HSE06 (VASP, on a learned potential's structure, mesh: 2) gives Si diffusion along the O–Si⁴⁺–O path at the SiO₂/Si(110) interface (model D, hop around site 28, ∠Si–O–Si = 158° and 135°) a migration barrier of 0.77 eV.

HSE06 (VASP, on relaxed structures, hybrid on mesh: True) gives B hopping along Si¹⁺-O-Si⁴⁺ at a Si(110)/SiO2 interface, model A (across 34: Si-O-Si 164°) at +0.7% strain a migration barrier of 0.94 eV.